Simulation summary

Calculations on C7H10Se5 (P1) with DD-r²SCANH yield a computed energy gap of 3.31 eV.